Computed values

Q: What does HSE06, with a core hole and no reference give for Rh2O3(II)-type indium oxide?
A: The mean O 1s BE (HSE06 with a core hole) is 526.31 eV.

Q: What does HSE06, with a core hole and no reference give for N1 O14 Ta1 W3 in R-3m (element: O)?
A: The mean O 1s BE (HSE06 with a core hole) is 527.49 eV.

Task: estimate the HSE06, with a core hole and no reference result for Al16 Ba8 O31 in P312 (element: O).
Answer: mean O 1s BE (HSE06 with a core hole) 529.30 eV

Task: estimate the HSE06, with a core hole and no reference result for Al15 La16 O48 Sb1 in R3 (element: O).
Answer: mean O 1s BE (HSE06 with a core hole) 529.29 eV